Calculated properties

DFT-PBE predicts that tetragonal ZrHfLaLiO6 (I-4) has a formation energy of -3.20 eV/atom. DFT-HSE06 predicts that Al6Sb5Bi (P-4m2) has a theoretical smallest direct gap of 1.659 eV.